When Y2AuTe in Cmcm is calculated with r²SCAN+rVV10 (remark: metallic, and in good metals electrons carry most of the heat), the bulk over shear modulus is 2.20, the longitudinal sound speed is 3.91 km/s, the transverse sound speed is 2.08 km/s, the mean sound speed is 2.32 km/s, the Debye temperature is 232 K and the minimum lattice thermal conductivity is 0.51 W/(m K). When Fe5Ni2Ir in I4/mmm is calculated with DFT-r2SCAN (remark: metallic, and in good metals electrons carry most of the heat), the bulk over shear modulus is 2.58, the longitudinal sound speed is 5.48 km/s, the transverse sound speed is 2.77 km/s, the mean sound speed is 3.10 km/s, the Debye temperature is 402 K and the minimum lattice thermal conductivity is 1.2 W/(m K). We ran DFT-r2SCAN on Ca2TiRh4As3 in P-4m2 (remark: metallic, and in good metals electrons carry most of the heat) and found that its bulk over shear modulus is 2.83, its longitudinal sound speed is 5.25 km/s, its transverse sound speed is 2.57 km/s, its mean sound speed is 2.89 km/s, its Debye temperature is 330 K and its minimum lattice thermal conductivity is 0.85 W/(m K). When YMgPt2Al2 in P-3m1 is calculated with DFT-r2SCAN (remark: metallic, and in good metals electrons carry most of the heat), the bulk over shear modulus is 2.57, the longitudinal sound speed is 4.45 km/s, the transverse sound speed is 2.25 km/s, the mean sound speed is 2.53 km/s, the Debye temperature is 286 K and the minimum lattice thermal conductivity is 0.72 W/(m K).